DFT results

V4Ge2C [Pmma] / r2SCAN meta-GGA / magnetization M 0.0 μB per atom
Sc2SiSe [Cmcm], (010) surface / r2SCAN+rVV10 / work function φ 3.5 eV
CuGa3As2Te2 [P-4m2] / HSE06 hybrid DFT / theoretical smallest direct gap 0.86 eV / theoretical band gap with SOC 0.68 eV
CuGa2(SeO3)4 [P21/c] / r2SCAN+U+rVV10 / bulk modulus B_0 31 GPa